DFT results

Calculations on Ca-substituted wurtzite ZnO (8.33% cation-site substitution) ((0001) film, +3% biaxial strain, one Zn44Ca4O48 SQS, single-domain) with PBEsol (remark: not checked against measurements) yield a stiffness matrix element C11 of 183 GPa, a stiffness matrix element C12 of 105 GPa, a stiffness matrix element C13 of 95 GPa, a stiffness matrix element C33 of 136 GPa and a stiffness matrix element C44 of 42 GPa. With PBEsol (partly with r2SCAN force constants) + T-matrix and Boltzmann transport, we obtain for Ge-site vanadium in zinc blende GeSi (ordered structure, charge state -1, 2 unpaired electrons, free-carrier scattering neglected, defect concentration 1 × 10²⁰ cm⁻³) (remark: the same calculation in r2SCAN missed its lab check on dopants that give free carriers; leaves out scattering by the defect's spin or reorientation; from a small supercell, whose images affect the defect strongly; the real, disordered material conducts heat much less well) a mean phonon relaxation rate due to defect scattering at 0.5 THz of 0.053 ns⁻¹, a mean phonon relaxation rate due to defect scattering at 1 THz of 0.96 ns⁻¹, a mean phonon relaxation rate due to defect scattering at 1.5 THz of 6.8 ns⁻¹, a mean phonon relaxation rate due to defect scattering at 2 THz of 61 ns⁻¹, a mean phonon relaxation rate due to defect scattering at 3 THz of 80 ns⁻¹ and a mean phonon relaxation rate due to defect scattering at 4 THz of 62 ns⁻¹. With r2SCAN+rVV10, we obtain for Dy-substituted wurtzite GaN (33.3% cation-site substitution) (zero pressure, one Ga32Dy16N48 SQS) (remark: not checked against measurements) an a-axis length of 3.394 Å and a c lattice parameter of 5.316 Å. With PBEsol, we obtain for monoclinic ZrO2, space group P21/c, doped with magnesium (3.12% of cation sites) and containing 1.56% compensating oxygen vacancies (Zr31MgO63 SQS supercell, one configuration, matched to the polar phase's (111) plane at +2% biaxial strain, own lowest-energy orientation) (remark: not checked against measurements) an energy relative to the polar o-phase (Pca2_1) film of -17.0 meV per formula unit. Calculations on AlMe3 adsorbed on bare anatase TiO2(001) (associative (non-dissociative) adsorption at 0.78 nm⁻²) with r2SCAN+rVV10 (remark: not checked against measurements; the real surface's reconstruction is left out; at best metastable, as a reacted form is lower in r2SCAN+rVV10; a bond of the surface opens) yield a binding energy relative to ½ Al2Me6(g) (negative = more stable than the free dimer) of -1.92 eV. Calculations on cyclo[C(CH2CH3)(SiCl2)CHCHCHCH] on Ru/Si-terminated RuSi(110) in the CsCl structure type with optB88-vdW//rev-vdW-DF2 (remark: the same calculation in rev-vdW-DF2 missed its lab check) yield a formation energy w.r.t. CH4(g) + SiH4(g) + HCl(g) + H2(g) of 3.39 eV. With PBEsol + Boltzmann transport with a constant mean free path, we obtain for rhombohedral NaSn2As2 [R-3m] (r2SCAN-relaxed structure) (remark: the same calculation in r2SCAN missed its lab check; without dispersion, so weakly bound layers or chains may lie too far apart; the mean Hall coefficient's sign depends on the scattering that is assumed; so anisotropic that a polycrystal's value can lie far from the mean) a weak-field ordinary Hall coefficient at 295 K with the magnetic field along the a axis of 7.13 ×10⁻¹⁰ m³/C, an ordinary weak-field Hall coefficient at 295 K with the field along the c axis (negative for electron-like carriers) of 0.538 ×10⁻¹⁰ m³/C and an ordinary RH at 295 K (low-field limit, directional average, negative if electron-like) of 4.94 ×10⁻¹⁰ m³/C. Calculations on a F–N defect pair (F(O)–N(i)) in monoclinic hafnia [P21/c] (q = +1, S = 1/2, 3-fold coordinated O site with a mean Hf–O distance of 2.08 Å, approximate C1 symmetry) with r2SCAN on HSE06 geometries (remark: this charge is never the stable one) yield a summed spin population Σρ(F) of 0.00 electrons, a summed spin population Σρ(Hf) of -0.01 electrons, a summed spin population Σρ(N) of 0.71 electrons and a summed spin population Σρ(O) of 0.30 electrons. With r2SCAN+rVV10, we obtain for Ge-substituted Pca2₁ Hf0.5Zr0.5O2, 6.25% of cation sites (film orientation (001), biaxial strain -1%, alloy model: one Hf15Zr15Ge2O64 SQS, domain state: single, tensor axes: 1 = long axis, 3 = P direction from the fluorite reference) (remark: not checked against measurements) a stiffness matrix element C44 of 89 GPa, a stiffness matrix element C55 of 82 GPa and a stiffness matrix element C66 of 127 GPa. Calculations on the reaction O-H* + Hf(NMe2)4 → O-Hf(NMe2)3* + HNMe2 (Hf(NMe2)4 = tetrakis(dimethylamido)hafnium) at a full inhibitor layer of 1,3-diisopropylimidazol-2-ylidene (bound by IiPr + H* → C9H17N2*; 0.7 per nm²) on amorphous SiO2 with 4.1 OH per nm² (1.45 nm² cell, gas at 10 Pa) with transition-state theory on HSE06-D3(BJ)//r2SCAN+rVV10 (remark: not checked against measurements; from a constrained structure, not a true saddle; one patch of a glass that a learned potential made; the slab has a lower form; with estimated vibrations) yield a log10 of the site-normalised net rate (s⁻¹) at 150 °C, parallel reactions not considered of 4.1, a log10 of the site-normalised net rate (s⁻¹) at 250 °C, parallel reactions not considered of 4.1 and a log10 of the site-normalised net rate (s⁻¹) at 350 °C, parallel reactions not considered of 3.4. With optB88-vdW//rev-vdW-DF2, we obtain for SiH3I adsorbed at the Si-terminated (011) face of MnP-structured RhSi, with axes b < a < c (remark: the same calculation in rev-vdW-DF2 missed its lab check; a pose with a barely broken bond is lower; some starts fell apart, so it may be short-lived) a ΔE_ads (negative for stable adsorption) of -0.71 eV and a formation energy w.r.t. SiH4(g) + HI(g) + H2(g) of -1.38 eV. With LAK on r2SCAN geometries, we obtain for an O atom (bonded to 2 In and 1 Zn; 2.50 Å from the defect) at interstitial H (charge +1; as a hydroxyl; nearest metals Zn at 2.5 Å, Ga at 2.5 Å, In at 2.6 Å, In at 3.4 Å and In at 3.4 Å) in InGaZnO4 in the amorphous state (remark: such values missed their lab check; a learned potential made the glass) a ¹⁷O quadrupole coupling C_Q (eQV_zz/h) of 3.43 MHz. With r2SCAN+rVV10, we obtain for the etch step *Al + *NH2 + HF(g) + HF(g) → *Al-F + HF(g) + NH3(g) (HF turning NH2 into NH3, with a second HF as the proton's relay) on AlN(10-10) facet whose top Al atoms each carry one NH2 and whose top N atoms each carry one H (0.93 nm² surface cell) (remark: the saddle covers only a later part of the step) a Al-F distance at the transition state (a bond that the reaction forms) of 2.50 Å, a F-H distance at the transition state (a bond that the reaction forms) of 1.03 Å, a N-H distance at the transition state (a bond that the reaction forms) of 1.03 Å, a F-H distance at the transition state (a bond that the reaction breaks, shorter of two) of 1.28 Å, a F-H distance at the transition state (a bond that the reaction breaks, longer of two) of 1.88 Å and a scissile N–Al bond length in the transition structure of 1.97 Å. With r2SCAN, we obtain for cleavage on the (311) plane of TiC [Fm-3m] (cut between atomic planes 0.65 Å apart, with C outermost on one side and Ti on the other) (remark: r2SCAN probably overstates the clean faces' magnetism) a normal traction Tn at rigid opening δ = 0.15 Å of 27.1 GPa, a normal traction Tn at rigid opening δ = 0.3 Å of 42.2 GPa, a normal traction Tn at rigid opening δ = 0.45 Å of 49.4 GPa, a normal traction Tn at rigid opening δ = 0.6 Å of 51.8 GPa, a normal traction Tn at rigid opening δ = 0.8 Å of 50.4 GPa and a normal traction Tn at rigid opening δ = 1.05 Å of 44.8 GPa. Calculations on nitrogen substituting for oxygen in amorphous indium gallium zinc oxide (In:Ga:Zn = 2:1:1) (site bonds in the undoped host: Ga–O 1.84 Å, Zn–O 1.86 Å, In–O 2.14 Å, EF = E_VBM + Eg, atomic references ½N2 and ½O2) with r2SCAN (remark: a learned potential made the glass; not checked against measurements, and a related check on crystals missed; one site in one model; includes a lasting rearrangement of the glass) yield an E_form, charge state +1 of 4.72 eV. Calculations on Si-site Cu (CuSi) in 4H-silicon carbide (Si_h site, net magnetic moment 1 μB when the charge is -2 and 0 μB when it is -3) with DD-r2SCAN yield a (2−/3−) defect level above the top of the valence band of 2.93 eV and a (2−/3−) defect level below the bottom of the conduction band of 0.57 eV. Calculations on monoclinic ZrO2, space group P21/c, doped with strontium (3.12% of cation sites) and containing 1.56% compensating oxygen vacancies (Zr31SrO63 SQS supercell, one configuration, matched to the polar phase's (001) plane at -1% biaxial strain, own lowest-energy orientation) with r2SCAN+rVV10 (remark: not checked against measurements) yield a shortest pseudocubic lattice parameter of 5.015 Å, an intermediate pseudo-cubic cell parameter of 5.229 Å and a length of the longest pseudocubic cell edge of 5.330 Å. Calculations on SnO2 (P42/mnm) with Si on 3.12% of the Sn sites (8.6×10²⁰ cm⁻³) (periodic array of neutral dopants, at the undoped r2SCAN lattice, no spin-orbit coupling) with HSE06 on r2SCAN geometries (remark: not checked against measurements) yield a free carriers per dopant in the host bands of 0.00, a computed Eg (undoped host) of 2.827 eV and an energy separation of filled and empty bands in the doped crystal at the calculated k-points of 2.662 eV. With rev-vdW-DF2//r2SCAN+rVV10, we obtain for the reaction SiCl2(g) → SiCl2* (addition to dangling bonds; the Si atom bridges the two sites) at the two atoms of one dimer (bare Si and bare Si) on otherwise H-covered Si(001)-2×1 (2.36 nm² cell) (remark: not checked against measurements) a reaction energy ΔE, separated reactants → product of -2.38 eV. Calculations on an In atom (bonded to 5 O; 1.81 Å from the defect) at an O vacancy (charge +2; the missing O was bonded to 4 In; nearest metals In at 1.8 Å, In at 2.3 Å, In at 2.7 Å, In at 2.7 Å and In at 3.4 Å) in amorphous ternary oxide containing indium and zinc in a mole ratio of 1 to 1 with r2SCAN (remark: such values missed their lab check, which had only other elements; a learned potential made the glass; the structure isn't a minimum in HSE06; includes a lasting rearrangement of the glass) yield a C_Q(¹¹⁵In) of -308 MHz and a ηQ of 0.71. Calculations on the etch step *AuCl + *Cl → AuCl2(g) (the Au is an adatom, and takes Cl from the terrace) on Au(111) with 0.9×10¹⁴ cm⁻² Cl adsorbed on the terrace (1.16 nm² surface cell) with transition-state theory on r2SCAN+rVV10 (remark: not checked against measurements; the products lie above the transition state; the saddle may be that of another motion) yield a decimal logarithm of the rate constant for surmounting the barrier (s⁻¹) at T = 25 °C of 9.7, a decimal logarithm of the rate constant for surmounting the barrier (s⁻¹) at T = 250 °C of 10.9 and a decimal logarithm of the rate constant for surmounting the barrier (s⁻¹) at T = 600 °C of 11.5. With rev-vdW-DF2, we obtain for the reaction Si2* → 2 Si* on Si-terminated PtSi(011) (axes b < a < c) (remark: this method missed its lab check) a forward activation barrier from the adsorbed reactant of 0.58 eV. With r2SCAN-D4/SMD//B3LYP-D4, we obtain for the Si–O bond-breaking reaction in the etching of SiO2 by aqueous OH⁻ with N(CH3)4⁺, modeled by the SiF3-OSi(OH)3 cluster (3 more waters included explicitly, 1 mol dm⁻³ etchant with its components already associated, proceeds associatively) (remark: this method missed its lab check) a G(reactant complex) − G(separated reactants) at 25 °C of -38.8 kJ mol⁻¹, an activation free energy ΔG‡ from the isolated reactants to TS1 at 25 °C (H transfer with formation of the Si-O bond) of -31.0 kJ mol⁻¹, a Gibbs free energy at 25 °C of adduct intermediate Int1 referenced to the infinitely separated reactants of -92.2 kJ mol⁻¹, a G(TS2) − ΣG(isolated reactants) for the Si–O bond-forming step at 25 °C of -52.6 kJ mol⁻¹, a free energy of intermediate 2 (an adduct) with respect to the isolated reactants at 25 °C of -61.1 kJ mol⁻¹ and a ΔG(separated reactants → TS3) at 25 °C with 3 H transfers in TS3 of -34.1 kJ mol⁻¹. Calculations on the reaction [C2H5S]* + Hf(NMe2)4 → NMe2* + [C2H5S]Hf(NMe2)3 (Hf(NMe2)4 = tetrakis(dimethylamido)hafnium) at a full inhibitor layer of ethanethiol (bound by EtSH → C2H5S* + ½ H2; 6.1 per nm²) on bare W(110) (1.48 nm² cell, gas at 10 Pa) with transition-state theory on r2SCAN+rVV10 (remark: not checked against measurements; from a constrained structure, not a true saddle; the final products' energy is unknown; with estimated vibrations) yield a log10 of the site-normalised net rate (s⁻¹) at 150 °C, parallel reactions not considered of -56.9, a log10 of the site-normalised net rate (s⁻¹) at 250 °C, parallel reactions not considered of -47.4 and a log10 of the site-normalised net rate (s⁻¹) at 350 °C, parallel reactions not considered of -40.8.